DFT results

According to r2SCAN+rVV10, HfPt7 (Fm-3m) (remark: doubtful: it includes the strain energy of another functional's geometry) has a formation energy of -0.6 eV atom⁻¹.
At the HSE06 level, Ag₂Se₄SnSr (I4̄2m) (with the lattice vectors of CaAg₂SnSe₄) shows a calculated band gap Eg of 1.7 eV.
According to r2SCAN+D3(BJ), AuCaCuSn₂ (P2/c) has a density of states within about 0.4 eV of the Fermi energy of 0.367 states/eV per atom.
At the r²SCAN level, C₂CrMo₂N₄Nb₃ (Cm) shows a formation energy of -0.6 eV atom⁻¹.
At the MACE-MPA-0 (machine-learned potential) level, Mg₄NiSc₅ (P4/mmm) shows an arithmetic mean of the Voigt and Reuss shear moduli of 25.19 GPa, a polycrystalline Young's modulus (Hill) of 65.09 GPa, a second-order elastic constant C11 of 101.8 GPa, a second-order elastic constant C12 of 21.27 GPa, a second-order elastic constant C13 of 45.49 GPa and a second-order elastic constant C33 of 53.47 GPa.
According to optB86b-vdW, CH₂ClI (Pna2₁) (pressurized to 4 GPa) has a direction-averaged hole mass mh (harmonic mean) of 1.306 m_e.
According to optB86b-vdW, Cr₂O₅Sr₂ (Pmmm) (AFM, alternating (001) planes) (remark: doubtful) has a density of states within about 0.2 eV of the Fermi energy of 0.523 states/eV per atom, a spin polarization near the Fermi level of -22.48 % and a largest local spin magnetic moment μ_spin of 2.522 μ_B.
According to WC, O₁₀P₂TaV (P4mm) (pressurized to 6 GPa) has a calculated band gap Eg of 1.5 eV.
According to LDA, CaPb₄Pd (Cmcm) has a density of states within about 0.4 eV of the Fermi energy of 0.491 states/eV per atom.
According to PET-OMat-S (machine-learned potential), FeGa₂HfMn (I4̄m2) has a formation energy of -0.2 eV atom⁻¹.
According to PBEsol, STaTe (F4̄3m) has a density of states within about 0.4 eV of the Fermi energy of 0.684 states/eV per atom.
According to PBEsol, Cu₄NpO₅ (I4/m) has a density ρ of 9.056 g/cc, a ⟨dNN⟩ of 2.062 Å, a lattice constant a of 6.753 Å, a c-axis lattice parameter of 4.594 Å and an average nearest-neighbor distance at the 6-coordinate Cu site of 2.204 Å.
At the r2SCAN+rVV10 level, Bi₂FeZr₆ (P6̄2m) shows a volume of 22 Å^3/atom.
According to r²SCAN, C₂Hf₃S₂Ti (P3̄m1) (biaxially strained by +2.4% in the (0001) plane, cell otherwise fixed) (remark: doubtful) has a strain energy of 21.15 meV/atom.
At the PBEsol level, AsCs₂PSr₂ (P4mm) shows a formation energy of -0.8 eV atom⁻¹.
At the PET-OMat-S (machine-learned potential) level, Hf2TaNiSi4 (Pmm2) (remark: without LO-TO splitting) shows a highest Γ-point phonon frequency of 380 cm-1.
According to r²SCAN, CoNiCu3Al5 (P4mm) has a second-order elastic constant C13 of 128.0 GPa, a second-order elastic constant C33 of 188.2 GPa, a second-order elastic constant C44 of 121.9 GPa, a largest local spin magnetic moment μ_spin of 0.846 μ_B, a Hill-averaged Poisson ratio of 0.284 and a longitudinal sound velocity vl (polycrystalline) of 6.532 km s⁻¹.
At the OFR2 level, Sc2In4Te3S5 (Pm) (+2.25% shear strain between [100] and [010]) shows a density of states within about 0.4 eV of the Fermi energy of 0.322 states/eV per atom.
At the HSE06 level, Ag₇In₃ (C2/m) shows a formation energy of -0.1 eV atom⁻¹.
According to rVV10, α-PbO (P4/nmm) (-1% uniaxial strain along [110]) has a strain energy of 0.693 meV/atom and a uniaxial stress (+ tensile, − compressive) of -1.069 GPa.
According to r²SCAN, Sr2GeO4 (I4/mmm) has a strong optical absorption onset E_onset at 10 μm⁻¹ of 4.653 eV, a R at 589 nm of 10.79 %, an index of refraction at 589 nm of 1.978, an optical extinction coefficient at a wavelength of 589 nm of 0.000, an index of refraction at 193 nm of 2.430 and an optical extinction coefficient at a wavelength of 193 nm of 0.429.
According to r2SCAN+rVV10, C₃Ru₂Ta₂ (C2/m) has a formation energy of -0.2 eV atom⁻¹.
According to HSE06, GeO₁₂Si₃Zn₄ (P1̄) has a calculated lowest direct bandgap of 5.296 eV.
According to WC, BaBiSSe (R3m) has a volume of 30 Å^3/atom.
According to HSE06, SnU (R3̄m) (uniaxially strained by +2.4% along [0001]) (remark: doubtful: it relaxed to a cell whose proportions differ from the given one's by over 8%) has a calculated band gap Eg of 0.0 eV.
At the SevenNet-0 (machine-learned potential) level, Ag₅V (P2/m) (pressurized to 3 GPa) shows a volume of 17 Å^3/atom.
At the HSE06 level, Cs2LiCrF6 (P-3m1) shows a net magnetization of 0.3 Bohr magnetons per atom.
According to EAM (force field), Al₆CoPt (R3m) (remark: doubtful: it relaxed to a cell whose proportions differ from the given one's by over 8%) has a compression modulus of 76 GPa.
At the HSE06 level, PbTi2SnO6 (Amm2) (-1.5% uniaxial strain along [100], other dimensions held) shows a ⟨dNN⟩ of 1.954 Å, a minimum distance from Pb to its nearest neighbors of 2.537 Å and a maximum first-shell bond length around lead of 2.682 Å.
At the r²SCAN level, Be₂Hg₂MgSe₅ (I4̄m2) shows an electron effective mass of 0.13 m_e.
According to PBEsol, GaNbZr (I4/mmm) (uniaxially strained by +2% along [110]) has a density of states within about 0.2 eV of the Fermi energy of 0.827 states/eV per atom, a strain energy of 5.467 meV/atom and a uniaxial stress (+ tensile, − compressive) of 4.949 GPa.
According to LDA, Ge₄SeTe₃ (Pm) has a direction-averaged hole mass mh (harmonic mean) of 0.167 m_e.